First-principles data

At the hybrid DFT (HSE06) level, chalcopyrite zinc tin nitride shows a HSE06 Fermi surface complexity factor for electrons of 0.9, a HSE06 conduction-band effective mass in the light-mass direction of 0.12 mₑ, a HSE06 electron effective mass along the heaviest direction of 0.12 mₑ, a minimum same-k energy spacing from the lowest conduction band to the next near the conduction band minimum in HSE06 of 2.68 eV, an assured electron complexity factor (HSE06) of 0.9 and an assured HSE06 electron DOS effective mass of 0.11 mₑ.
At the hybrid DFT (HSE06) level, ZnGa₃ON₃ (#156) shows a HSE06 Fermi surface complexity factor for electrons of 1, a HSE06 conduction-band effective mass in the light-mass direction of 0.20 mₑ, a HSE06 electron effective mass along the heaviest direction of 0.23 mₑ, a minimum same-k energy spacing from the lowest conduction band to the next near the conduction band minimum in HSE06 of 2.31 eV, an assured electron complexity factor (HSE06) of 1 and an assured HSE06 electron DOS effective mass of 0.22 mₑ.
At the hybrid DFT (HSE06) level, CaCuP (#194) shows a HSE06 Fermi surface complexity factor for electrons of 6.3, a HSE06 conduction-band effective mass in the light-mass direction of 0.68 mₑ, a HSE06 electron effective mass along the heaviest direction of 0.76 mₑ, a minimum same-k energy spacing from the lowest conduction band to the next near the conduction band minimum in HSE06 of 0.08 eV, an assured electron complexity factor (HSE06) of 6.3 and an assured HSE06 electron DOS effective mass of 2.51 mₑ.
According to hybrid DFT (HSE06), ScTeI (#59) has a HSE06 Fermi surface complexity factor for electrons of 3, a HSE06 conduction-band effective mass in the light-mass direction of 0.69 mₑ, a HSE06 electron effective mass along the heaviest direction of 1.75 mₑ, a minimum same-k energy spacing from the lowest conduction band to the next near the conduction band minimum in HSE06 of 0.00 eV, an assured electron complexity factor (HSE06) of 1.3 and an assured HSE06 electron DOS effective mass of 0.79 mₑ.
According to hybrid DFT (HSE06), Cd₃Te₂S (#9) has a HSE06 Fermi surface complexity factor for electrons of 0.9, a HSE06 conduction-band effective mass in the light-mass direction of 0.12 mₑ, a HSE06 electron effective mass along the heaviest direction of 0.12 mₑ, a minimum same-k energy spacing from the lowest conduction band to the next near the conduction band minimum in HSE06 of 1.23 eV, an assured electron complexity factor (HSE06) of 0.9 and an assured HSE06 electron DOS effective mass of 0.12 mₑ.
According to hybrid DFT (HSE06), ZrTeSe₂ (#6) has a HSE06 Fermi surface complexity factor for electrons of 4.9, a HSE06 conduction-band effective mass in the light-mass direction of 0.09 mₑ, a HSE06 electron effective mass along the heaviest direction of 2.64 mₑ, a minimum same-k energy spacing from the lowest conduction band to the next near the conduction band minimum in HSE06 of 0.12 eV, an assured electron complexity factor (HSE06) of 4.9 and an assured HSE06 electron DOS effective mass of 0.72 mₑ.
At the hybrid DFT (HSE06) level, BeGaNS (#156) shows a HSE06 Fermi surface complexity factor for electrons of 1.1, a HSE06 conduction-band effective mass in the light-mass direction of 0.28 mₑ, a HSE06 electron effective mass along the heaviest direction of 1.71 mₑ, a minimum same-k energy spacing from the lowest conduction band to the next near the conduction band minimum in HSE06 of 1.12 eV, an assured electron complexity factor (HSE06) of 1.1 and an assured HSE06 electron DOS effective mass of 0.42 mₑ.
At the hybrid DFT (HSE06) level, AgZn₂AlSe₄ (#121) shows a HSE06 Fermi surface complexity factor for electrons of 1, a HSE06 conduction-band effective mass in the light-mass direction of 0.15 mₑ, a HSE06 electron effective mass along the heaviest direction of 0.16 mₑ, a minimum same-k energy spacing from the lowest conduction band to the next near the conduction band minimum in HSE06 of 1.29 eV, an assured electron complexity factor (HSE06) of 1 and an assured HSE06 electron DOS effective mass of 0.15 mₑ.
According to hybrid DFT (HSE06), ScInSe₂ (#166) has a HSE06 Fermi surface complexity factor for electrons of 3.2, a HSE06 conduction-band effective mass in the light-mass direction of 0.68 mₑ, a HSE06 electron effective mass along the heaviest direction of 0.96 mₑ, a minimum same-k energy spacing from the lowest conduction band to the next near the conduction band minimum in HSE06 of 0.21 eV, an assured electron complexity factor (HSE06) of 3.2 and an assured HSE06 electron DOS effective mass of 1.84 mₑ.
At the hybrid DFT (HSE06) level, Hg₃TeI₄ (#9) shows a HSE06 Fermi surface complexity factor for electrons of 0.9, a HSE06 conduction-band effective mass in the light-mass direction of 0.24 mₑ, a HSE06 electron effective mass along the heaviest direction of 0.42 mₑ, a minimum same-k energy spacing from the lowest conduction band to the next near the conduction band minimum in HSE06 of 0.21 eV, an assured electron complexity factor (HSE06) of 0.9 and an assured HSE06 electron DOS effective mass of 0.29 mₑ.
At the hybrid DFT (HSE06) level, Ge₂As₂Se₅ (#164) shows a HSE06 Fermi surface complexity factor for electrons of 7.6, a HSE06 conduction-band effective mass in the light-mass direction of 0.21 mₑ, a HSE06 electron effective mass along the heaviest direction of 1.36 mₑ, a minimum same-k energy spacing from the lowest conduction band to the next near the conduction band minimum in HSE06 of 0.22 eV, an assured electron complexity factor (HSE06) of 7.6 and an assured HSE06 electron DOS effective mass of 1.15 mₑ.
At the hybrid DFT (HSE06) level, Al2Si7C7N2 (Cmc21) shows a HSE06 Fermi surface complexity factor for electrons of 2.2, a HSE06 conduction-band effective mass in the light-mass direction of 0.26 mₑ, a HSE06 electron effective mass along the heaviest direction of 2.01 mₑ, a minimum same-k energy spacing from the lowest conduction band to the next near the conduction band minimum in HSE06 of 0.28 eV, an assured electron complexity factor (HSE06) of 2.2 and an assured HSE06 electron DOS effective mass of 0.77 mₑ.